DFT results

formula  symmetry  case  method  remark  surface energy σ [J m⁻²]
monoclinic Mn-Au-Ag compound MnAu2Ag6 (0 0 1)  C2/m  12.1 Å thick layer  r2SCAN meta-GGA  -  1.0
orthorhombic Sr-Ga compound Sr2Ga3 (0 0 1)  Cmcm  4.3 Å thick layer  MACE-MPA-0 (machine-learned potential)  -  0.7
trigonal SrZnBiH (strontium zinc bismuth hydride)  P3m1  (11-20) face, 6.7 Å thick layer  DFT (PBEsol)  -  0.6
hexagonal Ba-Cu-Al compound BaCu2Al (10-10)  P63/mmc  3.7 Å thick layer  r2SCAN+SOC  -  1.1
cubic Mg-Ru-Ni-Al compound MgRuNiAl (1 1 0)  F-43m  16.8 Å thick layer  r2SCAN meta-GGA  -  2.0
orthorhombic Y-Sc-Ag compound YScAg4 (1 0 0)  Cmmm  5.1 Å thick layer  rev-vdW-DF2  doubtful: it includes the strain energy of another functional's geometry  1.2
orthorhombic Br1 F2 K3 (0 1 0)  Immm  13.1 Å thick layer  DFT (PBEsol)  -  0.2
orthorhombic Ti-Ta-W compound Ti3TaW4 (0 1 0)  Cmm2  9.0 Å thick layer  r2SCAN+D3(BJ)  doubtful: it includes the strain energy of another functional's geometry  3.2
orthorhombic Sc-Cu compound Sc3Cu (0 1 0)  Pnma  13.0 Å thick layer  r2SCAN meta-GGA  -  1.5
tetragonal ZrPd7As2 (zirconium palladium arsenide)  I4/mmm  (1 0 0) face, 6.1 Å thick layer  r2SCAN+D3(BJ)-ATM  -  1.6
monoclinic AgZnInSe3 (silver zinc indium selenide)  Cm  (0 1 0) face, 4.1 Å thick layer  SevenNet-0 (machine-learned potential)  -  0.2
tetragonal La-Ti-Rh compound LaTi2Rh2 (1 0 0)  I4/mmm  8.5 Å thick layer  AM05  doubtful: it includes the strain energy of another functional's geometry  1.8